Calculated properties

Within r²SCAN, Cs3Cr2Cl9 in R3m is found to have a net magnetization of 0.00 μB/atom.
BaRhPt3Au in P-6m2 was studied in r²SCAN, where its net magnetization equals 0.00 μB/atom.
Within r2SCANh, Rb2ZnSiO4 in I-4 is found to have a net magnetization of 0.00 μB/atom.
Within r²SCAN, Sr2Cu2O5 in Pmmm is found to have a ρ_calc of 5.71 g/cm^3, a ΔE vs. competing phases of 77 meV/atom, an E_coh per atom of 4.58 eV atom⁻¹ and a Fermi-level density of states of 0.42 per eV per atom.